Q: What does r2SCAN+rVV10 give for the LaY$_3$Rh$_3$PtSbTe$_3$ (01-12) surface (R3m, rhombohedral) (remark: may be polar)?
A: The surface energy per unit area is 1.1 J/m².

Q: What does r²SCAN give for lithium strontium phosphate (P31c, trigonal)?
A: The energy above the convex hull of competing phases is 12 meV/atom.

Q: What does r²SCAN give for V$_3$O$_4$ (Fd-3m, cubic)?
A: The atomic volume is 11 Å^3/atom.

Q: What does r²SCAN give for half-Heusler VCoSn?
A: The magnetic moment per atom is 0.0 Bohr magnetons per atom.

Task: estimate the Boltzmann equation in r2SCAN result for CeHf7O16 (P-1).
Answer: average frequency-normalised phonon linewidth at room temperature (Boltzmann transport, r2SCAN) 1.91 %

Task: estimate the r2SCANh result for NdTiNbO6 (P3).
Answer: calculated density 5.36 g/cc and energy above the convex hull of competing phases 38 meV/atom

Task: estimate the r2SCAN+rVV10, for the best-conducting or the mean polarisation result for TaAs4 (C2/c) (remark: above a zero of ε1 at 1.01 eV that is too damped to count).
Answer: first plasmon energy E$_p$ (best-conducting or mean polarisation) 19.67 eV

Q: What does G0W0 from r2SCAN (with r2SCAN's spin-orbit coupling added) give for LuBr3 (R-3c)?
A: The calculated min. direct gap (G0W0, incl. SOC) is 6.40 eV and the calculated offset of the smallest direct gap above the band gap in G0W0 with SOC is 0.24 eV.

Task: estimate the the bands' velocities (r2SCAN, with PBEsol's spin-orbit correction) result for CaPt$_2$B (P6$_2$22, hexagonal) (spin-orbit: if heavy).
Answer: plasma energy ħω_p (r2SCAN) 3.17 eV

Task: estimate the r²SCAN result for Fe$_8$Co$_3$Pt (I4/mmm, tetragonal).
Answer: formation energy -0.2 eV/atom

Q: What does r2SCAN+rVV10 give for Mg$_3$Zr$_4$N$_7$ (Cmmm, orthorhombic)?
A: The width of the transparency window above the lowest plasmon is 1.06 eV, the hyperbolic bandwidth is 0.78 eV, the C*$_{ab}$ is 11, the lightness index L* is 52, the CIE a* is -3 and the b* is -10.

Q: What does r2SCANh give for gold(III) oxide (Fdd2, orthorhombic)?
A: The calculated E$_g$^dir is 2.51 eV and the calculated density is 11.19 g/cc.
Experiment gives it a density of 10.61 g/cm³.